DFT results

Formula & System & Theory & Remark & ΔEB(In 1s, initial state) with respect to the pristine-film In average [eV] & Change in the atom's initial-state In 1s binding energy on introducing the defect [eV] \\
\hline
indium zinc oxide (amorphous, 2 In per 1 Zn) & In atom (bonded to 5 O and 1 H; to 5 O without the defect; 2.12 Å from the defect) at an O vacancy holding one H (charge +1; as H on metal; the missing O was bonded to 3 In and 1 Zn; nearest metals In at 2.3 Å, In at 2.4 Å, In at 2.4 Å, Zn at 2.7 Å and In at 2.9 Å) & r2SCAN & not checked against measurements; a learned potential made the glass; the structure isn't a minimum in HSE06; includes a lasting rearrangement of the glass; without the cell's charged background, about 0.2 eV higher per unit of positive charge; with the core hole its sign may differ & 0.01 & -0.24 \\
indium gallium oxide (amorphous, 2 In per 1 Ga) & In atom (bonded to 6 O; to 5 O without the defect; 3.18 Å from the defect) at an O vacancy (charge +2; the missing O was bonded to 4 In; nearest metals In at 2.1 Å, In at 2.2 Å, In at 2.4 Å, In at 2.7 Å and In at 3.2 Å) & r2SCAN & not checked against measurements; a learned potential made the glass; without the cell's charged background, about 0.2 eV higher per unit of positive charge; with the core hole its sign may differ & -0.16 & 0.00 \\
indium zinc oxide (amorphous, 5 In per 1 Zn) & In atom (bonded to 6 O; 3.99 Å from the defect) at an O vacancy (charge +2; the missing O was bonded to 3 In and 1 Zn; nearest metals Zn at 2.1 Å, In at 2.4 Å, In at 2.5 Å, In at 2.6 Å and In at 3.1 Å) & r2SCAN & not checked against measurements; a learned potential made the glass; without the cell's charged background, about 0.2 eV higher per unit of positive charge; with the core hole its sign may differ & 0.18 & 0.30 \\
amorphous In-Ga-Zn oxide (In:Ga:Zn = 10:1:1) & In atom (bonded to 5 O; 2.46 Å from the defect) at two interstitial H from a split H2 (charge 0; as one H on metal and a hydroxyl; the metals nearest to either H are In at 1.9 Å, In at 2.0 Å, In at 2.5 Å, In at 2.6 Å and In at 2.7 Å) & r2SCAN & not checked against measurements; a learned potential made the glass; with the core hole its sign may differ & 0.78 & 0.56 \\